Within TASK on r2SCAN geometries, 3C-SiC (F-43m) with In on 3.7% of the C sites (1.8×10²¹ cm⁻³) (periodic array of neutral dopants, at the undoped r2SCAN lattice, no spin-orbit coupling) (remark: not checked against measurements) is found to have an E_C(doped) − E_C(undoped) with the host cores aligned of -0.016 eV.

Within r2SCAN + transition-state theory with a kT/h prefactor, an O vacancy near the interface of amorphous HfO2 on amorphous SiO2 (model 2) (5.3 Å into the amorphous SiO2 from interface 1, total charge 0, reaction: Si-Si + HF → Si-F + H-Si) (remark: one path at one site in one model; not checked against measurements) is found to have a log10 of the forward rate constant (s⁻¹) from the ZPE-corrected barrier at 125 °C of -0.9, a log10 of the forward rate constant (s⁻¹) from the ZPE-corrected barrier at 400 °C of 5.0, a log10(k_rev/s⁻¹) with zero-point energy correction at 125 °C of -28.6 and a log10(k_rev/s⁻¹) with zero-point energy correction at 400 °C of -11.4.

An O atom (bonded to 1 In and 2 Ga; 3.17 Å from the defect) at interstitial H (charge -1; as H on metal; nearest metals Zn at 1.8 Å, In at 1.8 Å, In at 2.7 Å, Zn at 3.3 Å and Zn at 3.3 Å) in amorphous InGaZnO_x (In/Ga/Zn molar ratio 3/2/1) was studied in r2SCAN (remark: not checked against measurements; a learned potential made the glass; usually not the lowest form at this charge; without the cell's charged background, about 0.2 eV higher per unit of positive charge; with the core hole its sign may differ), where its initial-state oxygen 1s core-electron binding energy minus its mean value in the film without defects equals 0.10 eV and its defect-induced initial-state shift in the O 1s binding energy of the same atom equals 0.01 eV.

Ir replacing Nb (Ir_Nb) in niobium mononitride in P-6m2 was studied in RPBE on r2SCAN geometries (remark: not checked against measurements), where its solution energy of Ir relative to bulk Ir and bulk Nb equals 4.36 eV.

A Ga atom (neighbours O at 1.79, 1.83, 1.85 and 1.89 Å; nearest metal In at 2.87 Å) in amorphous In-Ga oxide (In:Ga = 1:1) (defect-free, quenched sample 5) was studied in r2SCAN (remark: not checked against measurements; a learned potential made the glass), where its initial-state gallium 1s core-electron binding energy minus its mean value in the film without defects equals -0.31 eV.

Within r2SCAN, an O atom (bonded to 1 In and 2 Ga; 2.55 Å from the defect) at interstitial H (charge -1; as a hydroxyl; nearest metals Ga at 2.1 Å, Ga at 2.3 Å, In at 2.4 Å, Zn at 2.7 Å and Zn at 3.2 Å) in amorphous InGaZnO_x (In/Ga/Zn molar ratio 2/3/1) (remark: such values missed their lab check; a learned potential made the glass; the structure isn't a minimum in HSE06; metals trap two of the electrons, and in HSE06 such forms are almost never as stable as charge +1) is found to have a ¹⁷O QCC (C_Q) of 6.11 MHz and an EFG asymmetry parameter η of 0.07.

A surface Al atom (bonded to 7 Al, and to C of the adsorbate; 0.4 Å above the adsorbate-free surface's top heavy atom) beside intact adsorbed CoCp(CO)2 on bare Al(111) (coverage 0.91 per nm²) was studied in r2SCAN ΔSCF on r2SCAN+rVV10 geometries (remark: its lab check passed, but had no case like this; partly dissociated, with a bond stretched by over 18%), where its Al 2p3/2 core-level binding energy relative to E_F (calibrated against one experimental peak) equals 72.67 eV, its Al 2p3/2 core-level shift with respect to the substrate line equals 0.02 eV, its initial-state component of the Al 2p3/2 binding energy shift with respect to the substrate line equals -0.02 eV and its final-state component of the Al 2p3/2 CLS (referenced to the substrate line) equals 0.04 eV.

Within rev-vdW-DF2, C2H5 adsorbed on Ru(0001) precovered with 9.8 O per nm² (1.02 nm² cell) (remark: the layer rearranges into a higher form than its reference, and a lower one may exist) is found to have a net QTAIM charge on the adsorbate of -0.07 e, a work function shift upon adsorption of -0.56 eV and a highest harmonic wavenumber of the adsorbate of 3040 cm⁻¹.

Al(N(CH3)3) adsorbed on Rh(111) precovered with 9.9 AlCl per nm² (in-plane cell area 1.01 nm²) was studied in optB88-vdW//rev-vdW-DF2 (remark: the same calculation in rev-vdW-DF2 missed its lab check on clean surfaces; the surface itself rearranges; the layer rearranges into a higher form than its reference, and a lower one may exist; an adsorbed state may be short-lived), where its formation energy w.r.t. Al(s) + CH4(g) + NH3(g) + H2(g) equals 1.74 eV and its adsorption energy difference from the bare surface (positive if weaker) equals 1.98 eV.

Within HSE06, an N vacancy with added F near the interface of Si3N4 on the polar faces of GaN (Ga-face (0001) GaN/a-Si3N4 interface 1, 1.2 Å into the Si3N4) (remark: one site in one model; this method missed its lab check) is found to have a thermodynamic charge transition level ε(+2/0) referenced to the GaN valence band maximum of 2.31 eV.

The Zn–Mg complex (Zn_Al–Mg_Al) in aluminum nitride (charge 0, spin 1, about Cs symmetry, nucleus: N with 3 Al at 1.86 to 1.89 Å and 1 Zn at 1.93 Å, 3.18 Å from the atom with the most spin, mean of 2 alike) was studied in HSE06, where its ¹⁴N Fermi contact hyperfine constant equals 2.30 MHz, its axial part b of the ¹⁴N hyperfine interaction (A∥ = a_iso + 2b) equals 2.58 MHz, its ¹⁴N nuclear quadrupole coupling constant equals 1.35 MHz, its EFG asymmetry parameter η equals 0.32, its spin density integrated over the atom's Voronoi cell equals 0.135 electrons and its PAW-sphere s spin population of the atom equals 0.004 electrons.

A metal with a share of the trapped electrons at an O vacancy (charge 0) in amorphous In-Ga-Zn oxide (In:Ga:Zn = 5:1:3) was studied in HSE06 on r2SCAN geometries (remark: such values missed their lab check, which had only other elements; a learned potential made the glass; some sites may ionize in a larger cell; some sites aren't minima in HSE06), where its average absolute ¹¹⁵In quadrupole coupling constant C_Q over 22 sites occupied by In equals 216 MHz, its unsigned quadrupolar coupling C_Q of the ¹¹⁵In nucleus, lowest value among 22 sites where the species is In equals 92 MHz, its unsigned quadrupolar coupling C_Q of the ¹¹⁵In nucleus, greatest value among 22 sites where the species is In equals 403 MHz, its 1σ scatter of absolute ¹¹⁵In C_Q values over 22 sites occupied by In equals 77 MHz and its average absolute ¹¹⁵In quadrupole coupling constant C_Q for the 9 sites where In is bonded to 4 O equals 224 MHz.

Within HISS, the Sn–N complex (Sn_In–N_O) in IGZO in P2/m (cation-ordered cell, In site with 6 O neighbours (mean In–O 2.19 Å), O site with 1 Ga + 3 In neighbours (mean 2.15 Å), total moment 1 μB at q = +1 and 0 μB at q = 0) (remark: the pair isn't bound at some charges; this method missed its lab check) is found to have a (0/+) thermodynamic transition level above the valence band edge of 1.57 eV and a (0/+) thermodynamic transition level below the conduction band edge of 2.48 eV.

A Ga atom (bonded to 4 O; 2.67 Å from the defect) at an O vacancy holding one H (charge +1; as H on metal; the missing O was bonded to 1 Ga and 3 Zn; nearest metals Zn at 1.8 Å, Zn at 1.8 Å, Zn at 2.2 Å, Ga at 2.7 Å and Zn at 3.3 Å) in amorphous InGaZnO_x (In/Ga/Zn molar ratio 1/1/2) was studied in r2SCAN (remark: such values missed their lab check; a learned potential made the glass), where its ⁷¹Ga quadrupole coupling constant (C_Q) equals -24.2 MHz and its EFG asymmetry parameter η equals 0.56.

Within HSE06//r2SCAN+rVV10, HBr-adsorbed β-Ga2O3(010) (rearranged, initially clean, 7.3 molecules/nm²) (surface area of 1.37 nm² per cell) (remark: a rebuilt layer, which a real surface needn't reach) is found to have a change in vacuum level on surface modification, aligned to the potential in the slab interior of -0.01 eV.

La/Ta co-substituted Pca2₁ Hf0.5Zr0.5O2 (La on 6.25% of cation sites, Ta on 6.25% of cation sites) ((001) film, -2% biaxial strain, Hf14Zr14La2Ta2O64 SQS cell, homogeneous polarization switching with polar and spacer layers interchanged) was studied in r2SCAN+rVV10, where its mean displacement of the anion sublattice relative to the cation sublattice equals 0.586 angstrom and its average effective charge carried by an anion during switching equals -2.04 e.